Simulation summary

formula  symmetry  theory  calculated band gap [eV]
tetragonal Mn$_{4}$Ni$_{2}$GeSi  P-4m2  DFT-r2SCAN  0.00